DFT results

formula; symmetry; method; E_form [eV atom⁻¹]
SnGe2Si5; R3m, rhombohedral; DFT (PBEsol); 0.08